DFT results

PBE0-D3(BJ)//ωB97X-D3(BJ) predicts that gaseous CF3COOH (name: trifluoroacetic acid) has a vertical ionization energy of 11.74 eV and an adiabatic ionization energy of 11.22 eV. r2SCAN+rVV10 predicts that restructured pre-fluorinated wurtzite ZnO(10-10) carrying F, following adsorption of 6.0 HF nm⁻² (1.34 nm² cell) (remark: a rebuilt layer, which a real surface needn't reach; from a provisional projection) has a mean ICOHP of the intact back bonds to F, O before the modification (surface Zn bonded to 1 F of the added atoms) of -1.55 eV and a mean ICOHP of the intact back bonds to F, O after the modification (surface Zn bonded to 1 F of the added atoms) of -1.43 eV. RPBE//r2SCAN+rVV10 predicts that the reaction H* + H* → H2(g) (recombinative desorption) at two neighbouring top atoms (C-H and C-H) on H-covered diamond(111) (0.88 nm² cell) (remark: r2SCAN+rVV10 missed its lab check on barriers; a spin crossing wasn't calculated) has an activation barrier of 4.05 eV and an overall barrier (largest rise from any state to a later one, desorption included) of 4.05 eV. HSE06 hybrid DFT predicts that Ga on Si's site next to N on O's site in α-quartz SiO2 (P3221) (charge -1, spin 1/2, about C1 symmetry, nucleus: O with 1 Si at 1.58 Å and 1 Ga at 1.81 Å, 2.98 Å from the atom with the most spin) has a principal ¹⁷O hyperfine value (smallest in size) of 0.69 MHz, a principal ¹⁷O hyperfine value (middle in size) of 0.81 MHz, a principal ¹⁷O hyperfine value (largest in size) of -3.29 MHz and a core-polarization part of the isotropic ¹⁷O hyperfine coupling of 0.80 MHz. LC-ωPBE-D3(BJ)/SMD//B3LYP-D4 with no outer waters predicts that the aqueous equilibrium [Fe(H2O)6]³⁺ + CH3O3S⁻ ⇌ [Fe(CH3O3S)(H2O)5]²⁺ + H2O (ligand, in any protonation state: methanesulfonate) (remark: the same calculation in ωB97M-V/SMD missed its lab check; the method's mean absolute error on like measurements is 8.8 log units) has a log10 of the binding constant at 25 °C of 6.5. HSE06 hybrid DFT gives CaCu4In (F-43m) (r2SCAN structure) a product ρλ of resistivity and mean free path (constant mean free path) of 11.4 ×10⁻¹⁶ Ω m². rev-vdW-DF2 predicts that one Ir atom on free-standing pristine monolayer 1H-NbS2 (at its deepest site) has a Hirshfeld moment of Ir of 0.00 μB and a net spin moment of 0 μB. r2SCAN+rVV10//rev-vdW-DF2 gives the TaF(a) → Ta(a) + F(a) dissociation step on the Si-terminated TaSi2(10-12) facet (remark: this method puts whole depositions too far uphill) a reaction energy (each species adsorbed separately) of 1.44 eV. RPBE on r2SCAN geometries predicts that Li on Ir's site at the top of the slip by 1/6[11-2] on (111) in Ir (Fm-3m) (remark: not checked against measurements) has a segregation energy (on the site nearest the fault plane, negative if bound) of -0.118 eV. RPBE//rev-vdW-DF2 predicts that the reaction RhO(chd)* → Rh(chd)* + O* on Rh(211) (chd: 1,3-cyclohexadiene) has an activation barrier from the adsorbed reactant of 0.21 eV. LAK on r2SCAN geometries gives an O atom (bonded to 1 In and 3 Zn at 2.01 to 2.14 Å) in amorphous In-Ga-Zn oxide (In:Ga:Zn = 5:1:3) (defect-free, quenched sample 2) (remark: such values missed their lab check; a learned potential made the glass) a quadrupole coupling C_Q of ¹⁷O of 2.38 MHz. HSE06-D3(BJ)//r2SCAN+rVV10 gives the etch step (*C)3Si(OH) + H2O(g) + H2O(g) → (*C)2Si(OH)2 + *CH + H2O(g) (H2O breaking the Si-C back bond, with a second H2O as the proton's relay) on SiC (4H polytype, (0001) surface, one OH on every top Si) (0.98 nm² cell) (remark: on the hexagonally stacked one of this polytype's two terraces) a calculated gap of the thin slab with its surface states (before the step) of 3.38 eV, a highest occupied level of the slab (before the step, relative to vacuum) of -6.29 eV, a lowest unoccupied level of the slab (before the step, relative to vacuum) of -2.91 eV, a calculated gap of the thin slab with its surface states (after the step, with any gaseous product gone) of 3.34 eV, a highest occupied level of the slab (after the step, with any gaseous product gone, relative to vacuum) of -6.29 eV and a lowest unoccupied level of the slab (after the step, with any gaseous product gone, relative to vacuum) of -2.95 eV. DFT (PBEsol) predicts that Zr in an interstitial position in anatase (TiO2) (in the lowest form on its migration path) (remark: not checked against measurements) has a relaxation volume (charge +4, Fermi level at the valence band top) of 26.0 Å³ and a relaxation volume (charge +4, Fermi level at the conduction band bottom) of 21.2 Å³. ωB97M-V//ωB97X-D3(BJ) gives the gas-phase dissociation WCl5(NEtMe)⁻ → WCl5 + NEtMe⁻ (remark: not checked against measurements; far from the other functionals) a dissociation energy at 0 K of 5.27 eV. binary-encounter-Bethe (BEB) theory on Hartree-Fock orbitals with an ωB97M-V threshold predicts that gaseous GeCl2(thf) (name: dichloro(tetrahydrofuran)germanium) (remark: not checked against measurements) has a peak total electron-impact ionization cross section of 20.4 Å² and an electron energy at the peak of the ionization cross section of 73 eV. optB88-vdW on rev-vdW-DF2 geometries gives an ordered monolayer of the thiol C2H6S (R-SH → RS* + ½ H2, R = ethyl) on bare W(110) (3.54 molecules per nm², 1 per cell) (remark: not checked against measurements) a reaction energy per molecule (from the uncoated surface and the gas, negative if favourable) of -2.53 eV. optB88-vdW//r2SCAN+rVV10 gives the reaction MoF6 → MoF5* + F* on (2×2)-O/Ru(0001) with 1/4 ML of O at hcp sites (1.01 nm² cell) (remark: not checked against measurements; a structure isn't fully relaxed) a reaction energy (from the separated reactants to the adsorbed products, with the surface annealed) of -1.64 eV. PBE0-D3(BJ)//ωB97X-D3(BJ) gives Cl⁻ production by DEA to gas-phase InCl(PH3) with In(PH3) as the neutral fragment (remark: not checked against measurements) a thermochemical threshold energy at 0 K of 0.89 eV. r2SCAN-D4//ωB97X-D3(BJ) gives F⁻ production by DEA to gas-phase C2F3Cl with CFClCF as the neutral fragment (parent molecule: chlorotrifluoroethylene) (remark: not checked against measurements) a thermochemical threshold energy at 0 K of 2.01 eV. harmonic transition-state theory on RPBE//rev-vdW-DF2 predicts that the fragmentation of a C6 chain adsorbed on Al/Sc-terminated Al3Sc(111) into surface-bound CCCC and C2 (chain-C6: a chain of bare carbon atoms) has a log10 of the forward rate constant in s⁻¹ (200 °C) of -2.9, a log10 of the forward rate constant in s⁻¹ (300 °C) of -0.1 and a log10 of the forward rate constant in s⁻¹ (400 °C) of 1.8. PBE0-D3(BJ)//ωB97X-D3(BJ) gives gaseous SnCl2(NEtMe) (name: dichloro(ethylmethylamido)tin) (remark: not checked against measurements) a vertical ionization energy of 8.68 eV, a vertical electron affinity of 2.36 eV, an adiabatic electron affinity of 2.94 eV and an anion vertical detachment energy of 3.54 eV. scalar-relativistic LDA predicts that an isolated pair of neutral K and Pb atoms (lowest electronic state found, relative to the separate atoms) (remark: not checked against measurements; lacks spin-orbit coupling, which matters here) has an interaction energy (1.6 Å apart) of 19.47 eV, an interaction energy (1.8 Å apart) of 9.264 eV, an interaction energy (2 Å apart) of 4.258 eV, an interaction energy (2.2 Å apart) of 1.742 eV, an interaction energy (2.4 Å apart) of 0.116 eV and an interaction energy (2.6 Å apart) of -0.773 eV. HSE06+D3(BJ) gives an O dangling bond (backed by one Al) with F in place of the O near the interface of amorphous Al2O3 on monolayer MoS2 (0.3 Å into the amorphous Al2O3 from interface 2) (remark: one site in one model) a net spin moment (charge state 0) of 0.00 μB, a length of the F atom's shortest bond, to Al (charge state 0) of 1.661 Å and an intrinsic atomic orbital (IAO) charge of the F atom (charge state 0) of -0.60 e. ωB97M-V/C-PCM//B3LYP-D4 gives the aqueous oxidation of the Si-Si bond of SiH(OH)-SiH2 in the ring SiH(OH)(SiH2)4 (a cluster model of amorphous silicon) by HO2⁻ (3 further explicit waters, etchant at 1 mol/L, multistep oxidation) (remark: this method missed its lab check) a Gibbs energy of the reactant complex relative to the separated reactants (25 °C) of -19.5 kJ/mol, a Gibbs energy of the first transition state relative to the separated reactants (Si-O forms, 25 °C) of 5.7 kJ/mol, a Gibbs energy of the intermediate relative to the separated reactants (adduct, 25 °C) of -15.6 kJ/mol, a Gibbs energy of the second transition state relative to the separated reactants (Si-O forms, Si-Si breaks, O-O breaks and H transfer, 25 °C) of -2.2 kJ/mol and a Gibbs energy of the product complex relative to the separated reactants (25 °C) of -541.9 kJ/mol. ωB97X-D3(BJ) predicts that gaseous Mo(CO)5(PH3)⁻ (doublet, anion of: pentacarbonyl(phosphine)molybdenum) (remark: the ion is at best metastable) has a zero-point energy of 1.771 eV. r2SCAN meta-GGA gives ZnO (P63mc) with H on 6.25% of the O sites (2.6×10²¹ cm⁻³) (periodic array of neutral dopants, at the undoped r2SCAN lattice, site symmetry 3m) (remark: not checked against measurements; another form is close in energy, and other methods may prefer it) a change from spin-orbit coupling in the Fermi level's depth in the band (undoped host with as many electrons in rigid bands) of 0.000 eV. PBEsol ΔSCF on r2SCAN+rVV10 geometries gives an F atom (bonded to Zn and In of the surface) of reacted NF3 (split into NO (with O from the slab, on O), F (on In and Zn) and 2 × F (on Ga)) on clean amorphous InGaZnO4 surface (coverage 0.86 per nm²) (remark: not checked against measurements; one small patch, and a learned potential made the glass; other products may be lower) a core-level F 1s binding-energy shift (relative to F bonded to N in gaseous NF3) of -4.02 eV. r2SCAN+rVV10 predicts that an unsupported 12-cation-layer ZrO2 (101) slab cleaved from the centrosymmetric orthorhombic Pbcn phase (indexed on a 5.0 × 5.6 × 5.2 Å cell, bare) (remark: not checked against measurements; the Pbcn crystal isn't quite a minimum; the film left that phase as it relaxed, and what it became depends on the search) has a mean bond length in cation layer 1 (counted from the surface, mean of both faces) of 2.136 Å, a mean bond length in cation layer 2 (counted from the surface, mean of both faces) of 2.155 Å, a mean bond length in cation layer 3 (counted from the surface, mean of both faces) of 2.125 Å, a mean bond length in cation layer 4 (counted from the surface, mean of both faces) of 2.135 Å, a mean bond length in cation layer 5 (counted from the surface, mean of both faces) of 2.130 Å and a mean bond length in cation layer 6 (counted from the surface, mean of both faces) of 2.131 Å. DFT (PBEsol) predicts that Sb-for-Si substitution at the Ru(0001)/Si-terminated CoSi2(111) CSL interface (one solute atom per 0.86 nm², matched at 7:13 surface cells, rotated by 5.2°, Ru strained by 2% and 2%) (remark: not checked against measurements; an idealized interface, with no sites tried inside the Ru) has a segregation energy from a substitutional site in bulk CoSi2 (negative if bound) (most stable site) of -0.39 eV. a collision-limit estimate on ωB97M(2)//PBE0-D3(BJ) gives the gas-phase reaction AuCl → Au + Cl (remark: not checked against measurements) a log10 of an upper bound on the high-pressure rate constant in s⁻¹ (200 °C) of -16.9, a log10 of an upper bound on the high-pressure rate constant in s⁻¹ (300 °C) of -11.3 and a log10 of an upper bound on the high-pressure rate constant in s⁻¹ (400 °C) of -7.5. r2SCAN+rVV10//rev-vdW-DF2 gives the reaction Ru(acac)3* → Ru(acac)2* + acac* on Ru/Si-terminated CsCl-type RuSi(110) (acac: acetylacetonate) (remark: this method puts whole depositions too far uphill) a reaction energy (each species adsorbed separately) of -1.52 eV. RPBE + a Boltzmann size-effect model predicts that Ta2N (P-3m1) (averaged over orientations, single crystal with fully diffuse surfaces) (remark: not checked against measurements; its bulk resistivity comes from a calculation that missed its lab check) has a square-wire resistivity at 295 K (5 nm wide) of 38.9 μΩ cm, a square-wire resistivity at 295 K (10 nm wide) of 28.1 μΩ cm, a square-wire resistivity at 295 K (20 nm wide) of 22.8 μΩ cm and a square-wire resistivity at 295 K (50 nm wide) of 19.9 μΩ cm.